When the gas-phase addition Mo((CH3)3CN)2Cl2 + SiH4 → MoH(SiH3NC(CH3)3)((CH3)3CN)Cl2 is calculated with transition-state theory with Eckart tunneling on ωB97M-V//ωB97X-D3(BJ) (remark: not checked against measurements; may be far slower at low pressure), the log10 k at 100 °C (high-pressure limit, k in cm³ molecule⁻¹ s⁻¹) is -26.2, the log10 k at 200 °C (high-pressure limit, k in cm³ molecule⁻¹ s⁻¹) is -23.7, the log10 k at 300 °C (high-pressure limit, k in cm³ molecule⁻¹ s⁻¹) is -22.0 and the log10 k at 400 °C (high-pressure limit, k in cm³ molecule⁻¹ s⁻¹) is -20.8.
When the gas-phase protolysis Cu(dmap)2 + HN(CH3)2 → Cu(N(CH3)2)(dmap) + Hdmap (Hdmap: 1-dimethylamino-2-propanol, dmap: 1-dimethylamino-2-propoxide) is calculated with transition-state theory with Eckart tunneling on PBE0-D3(BJ)//ωB97X-D3(BJ) (remark: the same calculation in ωB97M-V missed its lab check on rates), the log10 k at 100 °C (high-pressure limit, k in cm³ molecule⁻¹ s⁻¹) is -20.8, the log10 k at 200 °C (high-pressure limit, k in cm³ molecule⁻¹ s⁻¹) is -19.6, the log10 k at 300 °C (high-pressure limit, k in cm³ molecule⁻¹ s⁻¹) is -18.8 and the log10 k at 400 °C (high-pressure limit, k in cm³ molecule⁻¹ s⁻¹) is -18.2.
We ran transition-state theory with Eckart tunneling on r2SCAN-D4//ωB97X-D3(BJ) on the gas-phase ligand exchange Cu(hfac)(cod) + BH3 → CuH(cod) + BH2OC(CF3)(CHC(CF3)(O)) (cod: 1,5-cyclooctadiene, hfac: hexafluoroacetylacetonate) (remark: not checked against measurements) and found that its log10 k at 100 °C (high-pressure limit, k in cm³ molecule⁻¹ s⁻¹) is -25.7, its log10 k at 200 °C (high-pressure limit, k in cm³ molecule⁻¹ s⁻¹) is -23.1, its log10 k at 300 °C (high-pressure limit, k in cm³ molecule⁻¹ s⁻¹) is -21.4 and its log10 k at 400 °C (high-pressure limit, k in cm³ molecule⁻¹ s⁻¹) is -20.2.
We ran transition-state theory with Eckart tunneling on r2SCAN-D4//ωB97X-D3(BJ) on the gas-phase reaction Hf(CH₃O)₃I + HI → Hf(CH₃O)₂I₂ + CH₃OH (remark: the same calculation in ωB97M-V missed its lab check on rates) and found that its log10 k at 100 °C (high-pressure limit, k in cm³ molecule⁻¹ s⁻¹) is -13.2, its log10 k at 200 °C (high-pressure limit, k in cm³ molecule⁻¹ s⁻¹) is -13.3, its log10 k at 300 °C (high-pressure limit, k in cm³ molecule⁻¹ s⁻¹) is -13.4 and its log10 k at 400 °C (high-pressure limit, k in cm³ molecule⁻¹ s⁻¹) is -13.4.
When the insertion reaction Si(CH₃)₄ + SiCl₂ → CH₃Si(CH₃)₂SiCl₂CH₃ in the gas phase is calculated with transition-state theory with Eckart tunneling on PW6B95-D3(BJ)//ωB97X-D3(BJ) (remark: the same calculation in ωB97M-V missed its lab check on rates; may be far slower at low pressure), the log10 k at 100 °C (high-pressure limit, k in cm³ molecule⁻¹ s⁻¹) is -29.0, the log10 k at 200 °C (high-pressure limit, k in cm³ molecule⁻¹ s⁻¹) is -26.0, the log10 k at 300 °C (high-pressure limit, k in cm³ molecule⁻¹ s⁻¹) is -24.1 and the log10 k at 400 °C (high-pressure limit, k in cm³ molecule⁻¹ s⁻¹) is -22.7.
When the gas-phase protolysis Pt(CH3)2(cod) + (CH3)2NNH2 → Pt(CH3N(CH3)NH)(CH3)(cod) + CH4 (cod: 1,5-cyclooctadiene) is calculated with transition-state theory with Eckart tunneling on PW6B95-D3(BJ)//ωB97X-D3(BJ) (remark: the same calculation in ωB97M-V missed its lab check on rates), the log10 k at 100 °C (high-pressure limit, k in cm³ molecule⁻¹ s⁻¹) is -35.3, the log10 k at 200 °C (high-pressure limit, k in cm³ molecule⁻¹ s⁻¹) is -31.5, the log10 k at 300 °C (high-pressure limit, k in cm³ molecule⁻¹ s⁻¹) is -28.9 and the log10 k at 400 °C (high-pressure limit, k in cm³ molecule⁻¹ s⁻¹) is -27.0.
We ran transition-state theory with Eckart tunneling on PBE0-D3(BJ)//ωB97X-D3(BJ) on the gas-phase ligand exchange SiCl(CH3)3 + GeH4 → SiH(CH3)3 + GeH3Cl (remark: not checked against measurements) and found that its log10 k at 100 °C (high-pressure limit, k in cm³ molecule⁻¹ s⁻¹) is -41.4, its log10 k at 200 °C (high-pressure limit, k in cm³ molecule⁻¹ s⁻¹) is -35.4, its log10 k at 300 °C (high-pressure limit, k in cm³ molecule⁻¹ s⁻¹) is -31.5 and its log10 k at 400 °C (high-pressure limit, k in cm³ molecule⁻¹ s⁻¹) is -28.7.
We ran transition-state theory with Eckart tunneling on PBE0-D3(BJ)//ωB97X-D3(BJ) on the gas-phase protolysis Si(CH3)3(N(CH3)2) + PH3 → CH3Si(CH3)2PH2 + HN(CH3)2 (remark: the same calculation in ωB97M-V missed its lab check on rates) and found that its log10 k at 100 °C (high-pressure limit, k in cm³ molecule⁻¹ s⁻¹) is -32.8, its log10 k at 200 °C (high-pressure limit, k in cm³ molecule⁻¹ s⁻¹) is -28.9, its log10 k at 300 °C (high-pressure limit, k in cm³ molecule⁻¹ s⁻¹) is -26.2 and its log10 k at 400 °C (high-pressure limit, k in cm³ molecule⁻¹ s⁻¹) is -24.4.
When the gas-phase protolysis ReF6 + N2H4 → Re(NH2NH)F5 + HF is calculated with transition-state theory with Eckart tunneling on r2SCAN-D4//ωB97X-D3(BJ) (remark: the same calculation in ωB97M-V missed its lab check on rates; strong spin-orbit coupling is left out), the log10 k at 100 °C (high-pressure limit, k in cm³ molecule⁻¹ s⁻¹) is -16.1, the log10 k at 200 °C (high-pressure limit, k in cm³ molecule⁻¹ s⁻¹) is -16.0, the log10 k at 300 °C (high-pressure limit, k in cm³ molecule⁻¹ s⁻¹) is -15.8 and the log10 k at 400 °C (high-pressure limit, k in cm³ molecule⁻¹ s⁻¹) is -15.7.
When the gas-phase ligand exchange Mo(CH3)Cl4 + Al(CH3)3 → Mo(CH3)2Cl3 + Al(CH3)2Cl is calculated with transition-state theory with Eckart tunneling on PBE0-D3(BJ)//ωB97X-D3(BJ) (remark: not checked against measurements; in ωB97M-V at 300 °C it's limited by collisions, so only an upper bound; overstated, as the saddle lies below the reactants), the log10 k at 100 °C (high-pressure limit, k in cm³ molecule⁻¹ s⁻¹) is -9.5, the log10 k at 200 °C (high-pressure limit, k in cm³ molecule⁻¹ s⁻¹) is -9.5, the log10 k at 300 °C (high-pressure limit, k in cm³ molecule⁻¹ s⁻¹) is -9.9 and the log10 k at 400 °C (high-pressure limit, k in cm³ molecule⁻¹ s⁻¹) is -10.6.
We ran transition-state theory with Eckart tunneling on PW6B95-D3(BJ)//ωB97X-D3(BJ) on the vapor-phase ligand metathesis of RuF₅ with GeH₄ giving RuHF₄ and GeH₃F (remark: not checked against measurements; overstated, as the saddle lies below the reactants) and found that its log10 k at 100 °C (high-pressure limit, k in cm³ molecule⁻¹ s⁻¹) is -9.5, its log10 k at 200 °C (high-pressure limit, k in cm³ molecule⁻¹ s⁻¹) is -9.6, its log10 k at 300 °C (high-pressure limit, k in cm³ molecule⁻¹ s⁻¹) is -9.8 and its log10 k at 400 °C (high-pressure limit, k in cm³ molecule⁻¹ s⁻¹) is -10.1.
When SiH₂(CH₃)(N(CH₃)₂)(g) + SiH₄(g) → SiH₃N(CH₃)₂(g) + SiH₃CH₃(g) is calculated with transition-state theory with Eckart tunneling on PBE0-D3(BJ)//ωB97X-D3(BJ) (remark: not checked against measurements), the log10 k at 100 °C (high-pressure limit, k in cm³ molecule⁻¹ s⁻¹) is -48.7, the log10 k at 200 °C (high-pressure limit, k in cm³ molecule⁻¹ s⁻¹) is -41.4, the log10 k at 300 °C (high-pressure limit, k in cm³ molecule⁻¹ s⁻¹) is -36.6 and the log10 k at 400 °C (high-pressure limit, k in cm³ molecule⁻¹ s⁻¹) is -33.2.
We ran transition-state theory with Eckart tunneling on PW6B95-D3(BJ)//ωB97X-D3(BJ) on the reaction of gaseous Mo(CH2CHCH2)Cp(CO)2 with BCl₃ to give MoCpCl(CO)2 and BCl₂CH₂CHCH₂ (remark: not checked against measurements) and found that its log10 k at 100 °C (high-pressure limit, k in cm³ molecule⁻¹ s⁻¹) is -23.6, its log10 k at 200 °C (high-pressure limit, k in cm³ molecule⁻¹ s⁻¹) is -21.9, its log10 k at 300 °C (high-pressure limit, k in cm³ molecule⁻¹ s⁻¹) is -20.8 and its log10 k at 400 °C (high-pressure limit, k in cm³ molecule⁻¹ s⁻¹) is -19.9.
We ran transition-state theory with Eckart tunneling on r2SCAN-D4//ωB97X-D3(BJ) on the gas-phase addition WOCl4 + H2S → W(OH)(SH)Cl4 (remark: not checked against measurements; may be far slower at low pressure) and found that its log10 k at 100 °C (high-pressure limit, k in cm³ molecule⁻¹ s⁻¹) is -25.8, its log10 k at 200 °C (high-pressure limit, k in cm³ molecule⁻¹ s⁻¹) is -23.3, its log10 k at 300 °C (high-pressure limit, k in cm³ molecule⁻¹ s⁻¹) is -21.6 and its log10 k at 400 °C (high-pressure limit, k in cm³ molecule⁻¹ s⁻¹) is -20.3.
When the gas-phase reaction MoOCl₂F₂ + HF → MoOClF₃ + HCl is calculated with transition-state theory with Eckart tunneling on ωB97M-V//ωB97X-D3(BJ) (remark: this method missed its lab check on rates), the log10 k at 100 °C (high-pressure limit, k in cm³ molecule⁻¹ s⁻¹) is -16.7, the log10 k at 200 °C (high-pressure limit, k in cm³ molecule⁻¹ s⁻¹) is -16.0, the log10 k at 300 °C (high-pressure limit, k in cm³ molecule⁻¹ s⁻¹) is -15.5 and the log10 k at 400 °C (high-pressure limit, k in cm³ molecule⁻¹ s⁻¹) is -15.1.
When the gas-phase protolysis NbCl5 + CH3CH2OH → Nb(CH3CH2O)Cl4 + HCl is calculated with transition-state theory with Eckart tunneling on r2SCAN-D4//ωB97X-D3(BJ) (remark: the same calculation in ωB97M-V missed its lab check on rates; overstated, as the saddle lies below the reactants), the log10 k at 100 °C (high-pressure limit, k in cm³ molecule⁻¹ s⁻¹) is -12.4, the log10 k at 200 °C (high-pressure limit, k in cm³ molecule⁻¹ s⁻¹) is -12.9, the log10 k at 300 °C (high-pressure limit, k in cm³ molecule⁻¹ s⁻¹) is -13.1 and the log10 k at 400 °C (high-pressure limit, k in cm³ molecule⁻¹ s⁻¹) is -13.3.
We ran transition-state theory with Eckart tunneling on PW6B95-D3(BJ)//ωB97X-D3(BJ) on the gas-phase reaction MoBr₄ + HCOOH → Mo(HCOO)Br₃ + HBr (remark: the same calculation in ωB97M-V missed its lab check on rates) and found that its log10 k at 100 °C (high-pressure limit, k in cm³ molecule⁻¹ s⁻¹) is -19.3, its log10 k at 200 °C (high-pressure limit, k in cm³ molecule⁻¹ s⁻¹) is -18.1, its log10 k at 300 °C (high-pressure limit, k in cm³ molecule⁻¹ s⁻¹) is -17.2 and its log10 k at 400 °C (high-pressure limit, k in cm³ molecule⁻¹ s⁻¹) is -16.6.
We ran transition-state theory with Eckart tunneling on ωB97M-V//ωB97X-D3(BJ) on the gas-phase reaction Hf(CH3O)(MeCp)2(CH3) + Si(O)(OSiH3)2 → Hf(OSi(OSiH3)2(cyclo[C(CH3)CHCHCHCH]))(CH3O)(MeCp)(CH3) (second reactant: a molecular model of a silanone, which is an Si=O; surface modeled: silica) (remark: not checked against measurements) and found that its log10 k at 100 °C (high-pressure limit, k in cm³ molecule⁻¹ s⁻¹) is -17.7, its log10 k at 200 °C (high-pressure limit, k in cm³ molecule⁻¹ s⁻¹) is -17.4, its log10 k at 300 °C (high-pressure limit, k in cm³ molecule⁻¹ s⁻¹) is -17.1 and its log10 k at 400 °C (high-pressure limit, k in cm³ molecule⁻¹ s⁻¹) is -16.9.
We ran transition-state theory with Eckart tunneling on PW6B95-D3(BJ)//ωB97X-D3(BJ) on the gas-phase reaction Mo(MeCp)(CO)(NO) + Si(CH3)(OSiH3)3 → Mo(Si(OSiH3)3)(MeCp)(CH3)(CO)(NO) (second reactant: a molecular model of a methyl; surface modeled: a low-k organosilicate) (remark: not checked against measurements; part of the path wasn't followed, so the barrier may be higher; overstated, as the saddle lies below the reactants; the pair may be trapped as a complex) and found that its log10 k at 100 °C (high-pressure limit, k in cm³ molecule⁻¹ s⁻¹) is -15.6, its log10 k at 200 °C (high-pressure limit, k in cm³ molecule⁻¹ s⁻¹) is -16.0, its log10 k at 300 °C (high-pressure limit, k in cm³ molecule⁻¹ s⁻¹) is -16.1 and its log10 k at 400 °C (high-pressure limit, k in cm³ molecule⁻¹ s⁻¹) is -16.2.
We ran transition-state theory with Eckart tunneling on r2SCAN-D4//ωB97X-D3(BJ) on the gas-phase silylation Ti(N(CH3)2)2Cl2 + Si2H6 → Ti(N(CH3)2)(SiH3)Cl2 + SiH3N(CH3)2 (remark: not checked against measurements) and found that its log10 k at 100 °C (high-pressure limit, k in cm³ molecule⁻¹ s⁻¹) is -32.1, its log10 k at 200 °C (high-pressure limit, k in cm³ molecule⁻¹ s⁻¹) is -28.8, its log10 k at 300 °C (high-pressure limit, k in cm³ molecule⁻¹ s⁻¹) is -26.6 and its log10 k at 400 °C (high-pressure limit, k in cm³ molecule⁻¹ s⁻¹) is -25.0.
When the gas-phase ligand exchange MoHCp(CO)3 + SiH3N(CH3)2 → Mo(N(CH3)2)Cp(CO)3 + SiH4 is calculated with transition-state theory with Eckart tunneling on r2SCAN-D4//ωB97X-D3(BJ) (remark: not checked against measurements; part of the path wasn't followed, so the barrier may be higher), the log10 k at 100 °C (high-pressure limit, k in cm³ molecule⁻¹ s⁻¹) is -48.4, the log10 k at 200 °C (high-pressure limit, k in cm³ molecule⁻¹ s⁻¹) is -41.7, the log10 k at 300 °C (high-pressure limit, k in cm³ molecule⁻¹ s⁻¹) is -37.2 and the log10 k at 400 °C (high-pressure limit, k in cm³ molecule⁻¹ s⁻¹) is -34.1.
When the gas-phase reaction Nb(CH₃)₃Cl₂ + CH₃OH → Nb(CH₃O)(CH₃)₂Cl₂ + CH₄ is calculated with transition-state theory with Eckart tunneling on PW6B95-D3(BJ)//ωB97X-D3(BJ) (remark: the same calculation in ωB97M-V missed its lab check on rates), the log10 k at 100 °C (high-pressure limit, k in cm³ molecule⁻¹ s⁻¹) is -19.8, the log10 k at 200 °C (high-pressure limit, k in cm³ molecule⁻¹ s⁻¹) is -18.9, the log10 k at 300 °C (high-pressure limit, k in cm³ molecule⁻¹ s⁻¹) is -18.1 and the log10 k at 400 °C (high-pressure limit, k in cm³ molecule⁻¹ s⁻¹) is -17.6.
When the gas-phase ligand exchange Al(CH3CH(CH3)O)(CH3)2 + SiCl(CH3)3 → Al(CH3)2Cl + Si(CH3)3(OCH(CH3)2) is calculated with transition-state theory with Eckart tunneling on ωB97M-V//ωB97X-D3(BJ) (remark: not checked against measurements; overstated, as the saddle lies below the reactants), the log10 k at 100 °C (high-pressure limit, k in cm³ molecule⁻¹ s⁻¹) is -15.4, the log10 k at 200 °C (high-pressure limit, k in cm³ molecule⁻¹ s⁻¹) is -15.7, the log10 k at 300 °C (high-pressure limit, k in cm³ molecule⁻¹ s⁻¹) is -15.9 and the log10 k at 400 °C (high-pressure limit, k in cm³ molecule⁻¹ s⁻¹) is -16.0.
When the gas-phase oxidative addition Ir(EtCp)(CO) + CH4 → IrH(EtCp)(CH3)(CO) is calculated with transition-state theory with Eckart tunneling on r2SCAN-D4//ωB97X-D3(BJ) (remark: the same calculation in ωB97M-V missed its lab check on rates; needs a change of spin, so may be far slower; may be far slower at low pressure; a path in another spin may be far faster; strong spin-orbit coupling is left out), the base-10 logarithm of the bimolecular rate constant in cm³ molecule⁻¹ s⁻¹ for the triplet path at 100 °C in the high-pressure limit is -30.5, the base-10 logarithm of the bimolecular rate constant in cm³ molecule⁻¹ s⁻¹ for the triplet path at 200 °C in the high-pressure limit is -26.7, the base-10 logarithm of the bimolecular rate constant in cm³ molecule⁻¹ s⁻¹ for the triplet path at 300 °C in the high-pressure limit is -24.2 and the base-10 logarithm of the bimolecular rate constant in cm³ molecule⁻¹ s⁻¹ for the triplet path at 400 °C in the high-pressure limit is -22.3.
When the gas-phase reaction GaFI₂ + HI → GaI₃ + HF is calculated with transition-state theory with Eckart tunneling on PBE0-D3(BJ)//ωB97X-D3(BJ) (remark: the same calculation in ωB97M-V missed its lab check on rates; overstated, as the saddle lies below the reactants), the log10 k at 100 °C (high-pressure limit, k in cm³ molecule⁻¹ s⁻¹) is -11.2, the log10 k at 200 °C (high-pressure limit, k in cm³ molecule⁻¹ s⁻¹) is -11.7, the log10 k at 300 °C (high-pressure limit, k in cm³ molecule⁻¹ s⁻¹) is -12.0 and the log10 k at 400 °C (high-pressure limit, k in cm³ molecule⁻¹ s⁻¹) is -12.2.
We ran transition-state theory with Eckart tunneling on CCSD(T)//ωB97X-D3(BJ) on the bimolecular gas-phase abstraction step SiCl₃ + SiF₄ → SiCl₃F + SiF₃ (remark: this method's rates of abstraction were about tenfold off measurements) and found that its log10 k at 100 °C (high-pressure limit, k in cm³ molecule⁻¹ s⁻¹) is -34.5, its log10 k at 200 °C (high-pressure limit, k in cm³ molecule⁻¹ s⁻¹) is -30.1, its log10 k at 300 °C (high-pressure limit, k in cm³ molecule⁻¹ s⁻¹) is -27.3 and its log10 k at 400 °C (high-pressure limit, k in cm³ molecule⁻¹ s⁻¹) is -25.2.
We ran transition-state theory with Eckart tunneling on ωB97M-V//ωB97X-D3(BJ) on the gas-phase protolysis TaH3Cp2 + HCl → TaH2Cp2Cl + H2 (remark: this method missed its lab check on rates) and found that its log10 k at 100 °C (high-pressure limit, k in cm³ molecule⁻¹ s⁻¹) is -22.5, its log10 k at 200 °C (high-pressure limit, k in cm³ molecule⁻¹ s⁻¹) is -20.4, its log10 k at 300 °C (high-pressure limit, k in cm³ molecule⁻¹ s⁻¹) is -18.9 and its log10 k at 400 °C (high-pressure limit, k in cm³ molecule⁻¹ s⁻¹) is -17.9.
We ran transition-state theory with Eckart tunneling on r2SCAN-D4//ωB97X-D3(BJ) on the vapor-phase ligand metathesis of WH(O)₂Cl with AlH₃ giving WH₂(O)₂ and AlH₂Cl (remark: not checked against measurements; in ωB97M-V at 300 °C it's limited by collisions, so only an upper bound; overstated, as the saddle lies below the reactants; the pair may be trapped as a complex) and found that its log10 k at 100 °C (high-pressure limit, k in cm³ molecule⁻¹ s⁻¹) is -9.4, its log10 k at 200 °C (high-pressure limit, k in cm³ molecule⁻¹ s⁻¹) is -9.4, its log10 k at 300 °C (high-pressure limit, k in cm³ molecule⁻¹ s⁻¹) is -9.3 and its log10 k at 400 °C (high-pressure limit, k in cm³ molecule⁻¹ s⁻¹) is -9.3.
When the gas-phase abstraction W((CH3)3CN)2(N(CH3)2)2 + CH3 → W((CH3)3CN)2(CH3NCH2)(N(CH3)2) + CH4 is calculated with transition-state theory with Eckart tunneling on PBE0-D3(BJ)//ωB97X-D3(BJ) (remark: not checked against measurements), the log10 k at 100 °C (high-pressure limit, k in cm³ molecule⁻¹ s⁻¹) is -15.7, the log10 k at 200 °C (high-pressure limit, k in cm³ molecule⁻¹ s⁻¹) is -15.3, the log10 k at 300 °C (high-pressure limit, k in cm³ molecule⁻¹ s⁻¹) is -15.0 and the log10 k at 400 °C (high-pressure limit, k in cm³ molecule⁻¹ s⁻¹) is -14.7.
We ran transition-state theory with Eckart tunneling on r2SCAN-D4//ωB97X-D3(BJ) on the gas-phase reaction GeH₃F + HF → GeH₂F₂ + H₂ (remark: the same calculation in ωB97M-V missed its lab check on rates) and found that its log10 k at 100 °C (high-pressure limit, k in cm³ molecule⁻¹ s⁻¹) is -27.6, its log10 k at 200 °C (high-pressure limit, k in cm³ molecule⁻¹ s⁻¹) is -24.4, its log10 k at 300 °C (high-pressure limit, k in cm³ molecule⁻¹ s⁻¹) is -22.3 and its log10 k at 400 °C (high-pressure limit, k in cm³ molecule⁻¹ s⁻¹) is -20.8.
We ran transition-state theory with Eckart tunneling on r2SCAN-D4//ωB97X-D3(BJ) on the gas-phase insertion MoCp2Cl2 + SiCl2 → Mo(SiCl3)Cp2Cl (remark: the same calculation in ωB97M-V missed its lab check on rates; spin-contaminated; may be far slower at low pressure) and found that its log10 k at 100 °C (high-pressure limit, k in cm³ molecule⁻¹ s⁻¹) is -14.3, its log10 k at 200 °C (high-pressure limit, k in cm³ molecule⁻¹ s⁻¹) is -14.7, its log10 k at 300 °C (high-pressure limit, k in cm³ molecule⁻¹ s⁻¹) is -15.0 and its log10 k at 400 °C (high-pressure limit, k in cm³ molecule⁻¹ s⁻¹) is -15.1.
When the gas-phase reaction Ta(CH₃)Cl₂I₂ + HI → TaCl₂I₃ + CH₄ is calculated with transition-state theory with Eckart tunneling on CCSD(T)//ωB97X-D3(BJ) (remark: the same calculation in ωB97M-V missed its lab check on rates; its basis overbinds saddles with such heavy atoms, so the barrier is probably too low), the log10 k at 100 °C (high-pressure limit, k in cm³ molecule⁻¹ s⁻¹) is -18.8, the log10 k at 200 °C (high-pressure limit, k in cm³ molecule⁻¹ s⁻¹) is -17.9, the log10 k at 300 °C (high-pressure limit, k in cm³ molecule⁻¹ s⁻¹) is -17.3 and the log10 k at 400 °C (high-pressure limit, k in cm³ molecule⁻¹ s⁻¹) is -16.8.